DFT results

DFT-r2SCAN run on CsZn4Bi3 (space group P4/mmm) (remark: without LO-TO splitting) finished: highest-frequency Γ mode without LO–TO splitting = 165 1/cm
PET-MAD-S 1.6 (machine-learned potential) run on Cu2TlCsBr3Cl (space group P1) finished: volume per atom = 33.9 Å³ per atom